First-principles data

r²SCAN gives a neutral Zn vacancy (next to 4 Ir and 8 Zn) in Ir2CuZn5 (space group I4/mmm) (32-atom cell) a density of states N(E) averaged over approximately EF ± 0.4 eV of 0.320 states/eV per atom.
r2SCAN+SOC predicts that Sc2PtPd (space group Fm-3m) has a density of states N(E) averaged over approximately EF ± 0.4 eV of 0.598 states/eV per atom.
r²SCAN gives Ca2IrPtSn4 (space group Amm2) a density of states N(E) averaged over approximately EF ± 0.4 eV of 0.325 states/eV per atom, a Hill-averaged shear modulus GH of 38.71 GPa, an aggregate Young's modulus Y (VRH) of 99.47 GPa, a νH of 0.285, a longitudinal wave velocity of the polycrystalline aggregate of 3.853 km/s and a polycrystalline transverse sound velocity of 2.114 km/s.
r2SCAN+rVV10 gives a neutral vacant selenium site (site 1 of 5) in NbW3S3Se5 (space group Pm) (supercell size: 24 atoms) (remark: doubtful: the average over energy may be far from the value at the Fermi level itself, and can even change the other way) a density of states N(E) averaged over approximately EF ± 0.4 eV of 0.153 states/eV per atom.
WC gives ScPdSn (space group P-62m) a density of states N(E) averaged over approximately EF ± 0.4 eV of 0.427 states/eV per atom.
OFR2 predicts that intermetallic YZr2Pt9 (space group P4/mmm) has a density of states N(E) averaged over approximately EF ± 0.4 eV of 0.364 states/eV per atom.
TASK predicts that Sr3BiO6 (strontium bismuth oxide) (space group R-3) has a density of states N(E) averaged over approximately EF ± 0.4 eV of 0.964 states/eV per atom.
r²SCAN predicts that Cd substituting for Al in ZrRuAl (space group P31m) (1 in 9) has a density of states N(E) averaged over approximately EF ± 0.4 eV of 0.665 states/eV per atom.
PBEsol gives a neutral vacant gold site (next to 1 Au, 5 Hf and 4 Rh) in intermetallic Hf2RhAu3 (space group P4mm) (supercell size: 24 atoms) a density of states N(E) averaged over approximately EF ± 0.4 eV of 0.458 states/eV per atom.
HSE06 gives Si substituting for Ge in Hf3GeCN (space group P-3m1) (1 in 6) a density of states N(E) averaged over approximately EF ± 0.4 eV of 0.249 states/eV per atom.
HSE06 gives a neutral W-on-Nb antisite in NbW7 (space group R-3m) (32-atom cell) a density of states N(E) averaged over approximately EF ± 0.4 eV of 0.300 states/eV per atom.
HSE06 gives vanadium replacing tantalum in Ta2Pd9Te (tantalum palladium telluride) (space group P4/mmm) (1-in-4 replacement) a density of states N(E) averaged over approximately EF ± 0.4 eV of 0.245 states/eV per atom, a spin polarization near the Fermi level of 4.78 %, a net magnetic moment of the simulation cell (spin only) of 2.198 μ_B and a maximum atom-resolved spin moment of 2.019 μ_B.
AM05 gives intermetallic Sr3Pt7Zn2 (space group C2/m) a density of states N(E) averaged over approximately EF ± 0.4 eV of 0.454 states/eV per atom.
r²SCAN predicts that intermetallic Ca3Cu2Ga9 (space group C2/m) has a density of states N(E) averaged over approximately EF ± 0.4 eV of 0.229 states/eV per atom.
r2SCAN+rVV10 gives a neutral Fe vacancy in TiFeSi (space group P-62m) (27-atom cell) a density of states N(E) averaged over approximately EF ± 0.4 eV of 0.663 states/eV per atom, a spin polarization near the Fermi level of -9.18 %, a net magnetic moment of the simulation cell (spin only) of 10.93 μ_B and a maximum atom-resolved spin moment of 1.987 μ_B.
LDA predicts that arsenic replacing germanium (site 2 of 5) in Si6CGe5 (space group Pm) (1-in-20 replacement) has a density of states N(E) averaged over approximately EF ± 0.4 eV of 0.093 states/eV per atom.
r²SCAN gives Y3RhAlIn2Ge2 (space group Ama2) a density of states N(E) averaged over approximately EF ± 0.4 eV of 0.307 states/eV per atom and a ΔE_mix vs. P-62m Y3RhAl3Ge2 and P-62m Y3RhIn3Ge2 of 3.883 meV atom⁻¹.
HSE06 predicts that intermetallic TiRhPdGa (space group I-4m2) (remark: doubtful: the average over energy may be far from the value at the Fermi level itself, and can even change the other way) has a density of states N(E) averaged over approximately EF ± 0.4 eV of 0.206 states/eV per atom.
AM05+SOC gives tin replacing aluminum in UAl3 (uranium trialuminide) (space group Pm-3m) (1-in-24 replacement) (remark: not the ground state) a density of states N(E) averaged over approximately EF ± 0.4 eV of 1.537 states/eV per atom, a maximum atom-resolved spin moment of 1.457 μ_B and a largest orbital moment magnitude on any atom of 1.625 μ_B.
HLE17 gives Ga substituting for Pt in Pt2B (space group P63/mmc) (1 in 16) a density of states N(E) averaged over approximately EF ± 0.4 eV of 0.332 states/eV per atom.
HSE06 predicts that a neutral bismuth interstitial in Rh3Bi2S2 (rhodium bismuth sulfide) (space group I213) (supercell size: 28 atoms) has a density of states N(E) averaged over approximately EF ± 0.4 eV of 0.336 states/eV per atom.
HSE06 gives a neutral vacant germanium site (site 2 of 3) in Y2Cu3GaGe4 (yttrium copper gallium germanide) (space group P-4m2) (supercell size: 30 atoms) a density of states N(E) averaged over approximately EF ± 0.4 eV of 0.188 states/eV per atom.
optB88-vdW gives magnesium replacing silver in intermetallic AgZn7Ga4 (space group P-3m1) (1-in-4 replacement) a density of states N(E) averaged over approximately EF ± 0.4 eV of 0.271 states/eV per atom.
OFR2 gives V2Pd3Au3 (space group Fmmm) a density of states N(E) averaged over approximately EF ± 0.4 eV of 0.948 states/eV per atom, a spin polarization near the Fermi level of 86.79 % and a maximum atom-resolved spin moment of 2.250 μ_B.
r²SCAN predicts that a neutral tin interstitial in InSnSe3 (indium tin selenide) (space group P-1) (supercell size: 30 atoms) (remark: doubtful: the average over energy may be far from the value at the Fermi level itself, and can even change the other way) has a density of states N(E) averaged over approximately EF ± 0.4 eV of 0.181 states/eV per atom.
SG4 predicts that sulfur replacing tellurium in PtTe (platinum telluride) (space group R-3m) (1-in-14 replacement) has a density of states N(E) averaged over approximately EF ± 0.4 eV of 0.453 states/eV per atom.
AM05 predicts that a neutral vacant iridium site in intermetallic Ca4Ir (space group Pm-3m) (supercell size: 40 atoms) has a density of states N(E) averaged over approximately EF ± 0.4 eV of 0.707 states/eV per atom.
PBEsol gives BaCu2P2 (barium copper phosphide) (space group P4/nmm) a density of states N(E) averaged over approximately EF ± 0.4 eV of 0.345 states/eV per atom.
r2SCAN+SOC predicts that Cu substituting for Zn (site 2 of 2) in Pd12Zn3Bi (space group P4/mmm) (1 in 6) has a density of states N(E) averaged over approximately EF ± 0.4 eV of 0.745 states/eV per atom.
optPBE-vdW gives nickel replacing rhodium in intermetallic IrRhZnAl (space group F-43m) (1-in-8 replacement) a density of states N(E) averaged over approximately EF ± 0.4 eV of 0.300 states/eV per atom.
HSE06 predicts that Sc2SbTe (space group R-3m) has a density of states N(E) averaged over approximately EF ± 0.4 eV of 0.417 states/eV per atom.
r2SCAN+rVV10 gives bismuth replacing antimony in InAlPSb (space group P3m1) (doped with 11.1% bismuth) a density of states N(E) averaged over approximately EF ± 0.4 eV of 0.075 states/eV per atom.